DFT results

non-crystalline In-Zn oxide of metal composition In:Zn = 1:5, O atom (bonded to 4 Zn; 2.77 Å from the defect) at an O vacancy (charge 0; the missing O was bonded to 4 Zn; nearest metals Zn at 1.7 Å, Zn at 1.8 Å, Zn at 1.9 Å, Zn at 2.1 Å and Zn at 3.2 Å)
functional: LAK on r2SCAN geometries
remark: such values missed their lab check; a learned potential made the glass; it may ionize in a larger cell
¹⁷O NMR quadrupolar coupling parameter C_Q: -2.02 MHz

amorphous mixed oxide of indium, gallium and zinc in the atomic proportions 2:3:1, O atom (bonded to 3 In and 1 Zn at 1.96 to 2.20 Å), defect-free, quenched sample 7
functional: LAK on r2SCAN geometries
remark: such values missed their lab check; a learned potential made the glass
¹⁷O NMR quadrupolar coupling parameter C_Q: -2.27 MHz

amorphous In-Ga-Zn oxide (In:Ga:Zn = 1:4:1), O atom (bonded to 1 In, 1 Ga and 2 Zn; 2.96 Å from the defect) at an O vacancy holding two H (charge 0; as two H on metals; the missing O was bonded to 3 Ga; nearest metals Ga at 2.1 Å, Ga at 2.3 Å, Ga at 2.9 Å, Zn at 3.0 Å and Ga at 3.2 Å)
functional: r2SCAN
remark: such values missed their lab check; a learned potential made the glass; includes a lasting rearrangement of the glass; the sign means little, as η is near 1
¹⁷O NMR quadrupolar coupling parameter C_Q: 2.64 MHz
asymmetry ηQ of the quadrupole coupling tensor: 0.94

non-crystalline In-Ga oxide of metal composition In:Ga = 1:2, O atom (bonded to 2 In and 2 Ga at 2.00 to 2.22 Å), defect-free, quenched sample 4
functional: LAK on r2SCAN geometries
remark: such values missed their lab check; a learned potential made the glass
¹⁷O NMR quadrupolar coupling parameter C_Q: 1.58 MHz

amorphous In-Ga oxide (In:Ga = 2:1), O atom (bonded to 4 In at 2.07 to 2.44 Å), defect-free, quenched sample 6
functional: r2SCAN with semicore states
remark: such values missed their lab check; a learned potential made the glass
¹⁷O NMR quadrupolar coupling parameter C_Q: 3.28 MHz

amorphous Ga-Zn oxide (Ga:Zn = 5:1), O atom (bonded to 2 Ga and 2 Zn; 3.74 Å from the defect) at an O vacancy holding two H (charge 0; as two H on metals; the missing O was bonded to 3 Ga; nearest metals Ga at 1.8 Å, Ga at 2.1 Å, Ga at 2.2 Å, Ga at 3.1 Å and Zn at 3.4 Å)
functional: r2SCAN
remark: such values missed their lab check; a learned potential made the glass; the sign means little, as η is near 1
¹⁷O NMR quadrupolar coupling parameter C_Q: -2.67 MHz
asymmetry ηQ of the quadrupole coupling tensor: 0.93

amorphous mixed oxide of indium, gallium and zinc in the atomic proportions 3:2:1, O atom (bonded to 2 Ga and 1 Zn; to 1 In, 2 Ga and 1 Zn without the defect; 1.67 Å from the defect) at an O vacancy holding two H (charge +2; as one H on metal and a hydroxyl; the missing O was bonded to 2 In, 1 Ga and 1 Zn; nearest metals Zn at 1.8 Å, Ga at 1.9 Å, In at 2.8 Å, In at 2.8 Å and In at 3.2 Å)
functional: LAK on r2SCAN geometries
remark: such values missed their lab check; a learned potential made the glass
¹⁷O NMR quadrupolar coupling parameter C_Q: -3.84 MHz

amorphous mixed oxide of indium, gallium and zinc in the atomic proportions 3:1:1, O atom (bonded to 2 In and 2 Ga at 1.85 to 2.28 Å), defect-free, quenched sample 5
functional: LAK on r2SCAN geometries
remark: such values missed their lab check; a learned potential made the glass
¹⁷O NMR quadrupolar coupling parameter C_Q: 2.28 MHz

amorphous In-Zn oxide (In:Zn = 5:1), O atom (bonded to 3 In; 3.50 Å from the defect) at an O vacancy holding one H (charge +1; as H on metal; the missing O was bonded to 3 In; nearest metals In at 2.1 Å, In at 2.3 Å, In at 2.4 Å, Zn at 3.1 Å and In at 3.8 Å)
functional: HSE06 on r2SCAN geometries
remark: such values missed their lab check; a learned potential made the glass
¹⁷O NMR quadrupolar coupling parameter C_Q: 3.23 MHz

non-crystalline In-Ga oxide of metal composition In:Ga = 3:1, O atom (bonded to 1 In and 2 Ga; 3.87 Å from the defect) at an O vacancy with one H 3.6 Å away (charge -1; as H on metal; the missing O was bonded to 3 In and 1 Ga; the metals nearest to the vacant site are Ga at 1.3 Å, In at 1.7 Å, In at 2.6 Å, In at 2.6 Å and In at 3.7 Å)
functional: HSE06 on r2SCAN geometries
remark: such values missed their lab check; a learned potential made the glass; metals trap two of the electrons, and in HSE06 such forms are almost never as stable as charge +1
¹⁷O NMR quadrupolar coupling parameter C_Q: 6.03 MHz

a-InGaZnO4, O atom (bonded to 1 In, 2 Ga and 1 Zn; 2.48 Å from the defect) at an O vacancy holding one H (charge -1; as H on metal; the missing O was bonded to 1 In, 1 Ga and 1 Zn; nearest metals Ga at 1.7 Å, Zn at 1.7 Å, In at 2.4 Å, Ga at 2.6 Å and In at 2.9 Å)
functional: r2SCAN
remark: such values missed their lab check; a learned potential made the glass; it may ionize in a larger cell; metals trap two of the electrons, and in HSE06 such forms are almost never as stable as charge +1
¹⁷O NMR quadrupolar coupling parameter C_Q: -2.16 MHz
asymmetry ηQ of the quadrupole coupling tensor: 0.65

non-crystalline In-Zn oxide of metal composition In:Zn = 1:2, O atom (bonded to 2 In and 2 Zn; 2.96 Å from the defect) at an O vacancy holding two H (charge +2; as one H on metal and a hydroxyl; the missing O was bonded to 2 In and 2 Zn; nearest metals In at 2.1 Å, Zn at 2.1 Å, Zn at 2.4 Å, In at 2.8 Å and Zn at 3.0 Å)
functional: LAK on r2SCAN geometries
remark: such values missed their lab check; a learned potential made the glass
¹⁷O NMR quadrupolar coupling parameter C_Q: 0.75 MHz